{"compound": "SrNiCo₂O₆", "space_group": "No. 2", "method": "r²SCAN+U", "maximum local moment m_max [μB]": 2.76, "volume magnetization μ_0M [T]": 0.00}
{"compound": "TlOCl", "space_group": "No. 59", "method": "DFT-r2SCAN", "clamped-ion permittivity ε_∞ computed with the r2SCAN functional": 4.48}